Calculated properties

Crystal	Symmetry	System	Method	Remark	Result
tetragonal YPt2Ge2 (yttrium platinum germanide)	I4/mmm	-	PET-OMAD-S (machine-learned potential)	without LO-TO splitting	highest phonon wavenumber at q = 0 (without LO–TO splitting) 280 1/cm
tetragonal La2Co2GeSi	P4mm	-	r2SCAN	-	DOS within ~0.2 eV of EF 0.642 states/eV per atom; degree of spin polarisation around EF -5.25 %; max. atomic spin moment ms 0.740 μ_B
beta-BeO	-	+1.5% uniaxial strain along [100]	LDA	-	strain energy 1.267 meV/atom; uniaxial stress (tension positive) 4.180 GPa
Cd4SSeTe2	Amm2	-	SCAN	-	electron band mass 0.08 m0
trigonal ZrPt3S4Se4	P3m1	-	r2SCAN+D3(BJ)	-	crystal density 7.287 g cm⁻³; ⟨dNN⟩ 2.453 angstrom; a-axis lattice constant 7.217 angstrom; c 5.661 angstrom; avg. distance from Pt to its 6 NNs 2.463 angstrom; avg. distance from Zr to its 6 NNs 2.633 angstrom
trigonal Sc2AlN3 (scandium aluminum nitride)	P-3m1	-0.5% biaxial strain in the (0001) plane	MACE-MPA-0 (machine-learned potential)	-	strain energy 0.863 meV/atom; mean in-plane stress (negative in compression) -2.658 GPa
trigonal Hf6N2O	P-31m	-	PBEsol	-	DOS within ~0.2 eV of EF 0.672 states/eV per atom; VRH shear modulus G 110.6 GPa; Young's modulus (Voigt–Reuss–Hill average) 278.1 GPa; stiffness matrix element C11 343.2 GPa; stiffness matrix element C12 111.5 GPa; stiffness matrix element C13 116.0 GPa
trigonal In2GaTe2Se	P-3m1	+1.5% biaxial strain in the (11-20) plane	HSE06	-	theoretical electronic band gap 0.0 eV
rhombohedral CsLi2AsBr6	R-3	-	r2SCAN+D3(BJ)	without LO-TO splitting	highest phonon wavenumber at q = 0 (without LO–TO splitting) 292 1/cm
monoclinic InYTe2 (indium yttrium telluride)	Cm	-	PBEsol	-	atomic volume 32 Å^3/atom
Cd2InBiO6	R3	-	MACE-MPA-0 (machine-learned potential)	-	VRH shear modulus G 48.35 GPa; Young's modulus (Voigt–Reuss–Hill average) 129.0 GPa; stiffness matrix element C11 226.7 GPa; stiffness matrix element C12 122.8 GPa; stiffness matrix element C13 92.57 GPa; stiffness matrix element C33 144.5 GPa
tetragonal K2ZnGeO4	I-4	-	r2SCAN	-	static relative permittivity 9
orthorhombic Si2CSn	Fmm2	-	HSE06	-	formation energy 0.4 eV per atom
monoclinic Cs3RbAu2P2 (cesium rubidium gold phosphide)	Pm	-	HSE06	-	atomic volume 35 Å^3/atom
V3Mo	P4/mmm	-	r2SCAN	-	DOS within ~0.2 eV of EF 1.423 states/eV per atom; ⟨vF⟩ 3.814 10⁵ m/s; direction-averaged Drude plasma frequency 7.278 eV; intraband plasma energy for polarisation parallel to the basal plane 7.124 eV; ωp ∥ c 7.577 eV; ρ × λ (directional average) 4.439 10⁻¹⁶ Ω m²
tetragonal intermetallic Ta2WMo	P4/mmm	-	HSE06	-	DOS within ~0.2 eV of EF 0.642 states/eV per atom; ⟨vF⟩ 7.134 10⁵ m/s